Calculated properties

Compound, Case, Method, Remark, "Transition-state level, with the zero of energy at the separated reactants [eV]", Activation energy E_a referenced to the adsorbed state [eV], "ΔE_TS = E_TS(with inhibitor) − E_TS(without inhibitor), best site on each surface [eV]", "Final-state energy with products adsorbed, relative to reactants at infinite separation [eV]", ΔE_rxn (separated reactants → separated products) [eV]
methylated amorphous SiO2 with 2.8 Si-CH3/nm² and 1.4 OH/nm² (model of SiOCH), "reaction Ru(tmm)(CO)3 → Ru(tmm)(CO)2* + CO (Ru(tmm)(CO)3 = tricarbonyl(trimethylenemethane)ruthenium) at a full inhibitor layer of tris(dimethylamino)(methyl)silane (bound by SiMe(NMe2)3 + H* → SiC5H15N2* + C2H7N; 0.7 per nm²), 1.45 nm² cell", rev-vdW-DF2//r2SCAN+rVV10, not checked against measurements; one patch of a glass that a learned potential made; the slab may have a lower form, 1.45, 1.94, 0.24, 1.23, 1.45